Calculated properties

crystal, space group, functional, result
"GaP, doped with 10^18.3 cm⁻³ Zn, grown at 800 °C with anion share 0.5 and 10^−1.5 bar of hydrogen, annealed at 625 °C", -, HSE (33% exact exchange) with charged-cell correction, acceptor ionisation energy 0.0474 eV
BaAl3, No. 47, r2SCAN, theoretical band gap 0.00 eV
KBaVO4, No. 62, r2SCAN, density 4.07 g/cm³; energy relative to the most stable decomposition products -27 meV atom⁻¹; cohesive energy of the solid 5.58 eV/atom
Tl2Ti2O7, No. 227, r²SCAN+rVV10, net magnetic moment μ 0.00 Bohr magnetons per atom
SrAlSiN3, Cc, r2SCAN, V/N 12.2 Å^3/atom
"TiN on 1.8 nm HfO2 and 0.4 nm SiO2, oxygen plane with 3 N", -, our DFT code (LDA), gate threshold voltage 0.0558 V; channel carrier density ns 13.7 10¹²/cm²; metal gate EWF 4.25 eV; work of separation W_sep 7.79 J m-2
BaPbTeO6, P312, HSE06, theoretical min. direct gap 3.45 eV
"Pd on Pd(100), at 450 K and 0.2 ML/s", -, VASP (PBE), terrace diffusion barrier 0.737 eV; step-down diffusion barrier 0.901 eV; common logarithm of the number of islands per square centimeter 12.50; bare seed fraction at 1 ML 30.2 %; share of atoms swapped into the seed layer 0.0 %